Task: estimate the DFT (LDA) result for GaIn2P3 (Cc, no. 9).
Answer: formation energy -0.3 eV per atom

Q: What does LAK give for C2LiMo (R-3m, no. 166)?
A: The density of states within about 0.2 eV of the Fermi level is 0.316 states/eV per atom and the mean Fermi velocity is 4.712 10⁵ m/s.

Task: estimate the GLLB-SC result for GaAlN2 (Cm) (+1% uniaxial strain along [010]).
Answer: hole mass (harmonic mean over directions) 0.655 m_e

Task: estimate the PBE+D3(BJ) result for Sn2SSe2Te (P3m1).
Answer: lattice constant a 3.854 Å, lattice constant c 12.00 Å, density 5.972 g/cm³, mean distance to the nearest neighbour 2.739 Å, shortest distance from S to its first shell of neighbours 2.645 Å and longest distance from S to its first shell of neighbours 2.645 Å

Q: What does DFT-r2SCAN give for vacancy-ordered double perovskite Br6K2Sn (Fm-3m, no. 225) (biaxially strained by +0.8% in the (001) plane) (remark: doubtful)?
A: The hole mass (harmonic mean over directions) is 1.134 m_e.

In experiments on Fe (fcc, Fm-3m), the ordered moment is 0.7 μB (for Fe, metastable fcc phase).
Q: What does DFT (LDA) give for Fe (I4/mmm, no. 139)?
A: The density of states within about 0.4 eV of the Fermi level is 1.417 states/eV per atom and the largest spin moment on one atom is 1.283 μB.

As measured, O2Pt (phase not stated) has a formation enthalpy of -133.3 kJ/mol.
Q: What does DFT-PBE give for O2Pt (Fm-3m, no. 225)?
A: The formation energy is 0.0 eV per atom.

Task: estimate the DFT (LDA) result for rock-salt LaTe (Fm-3m, no. 225).
Answer: elastic constant C44 7.04 GPa and Poisson's ratio (Hill average) 0.343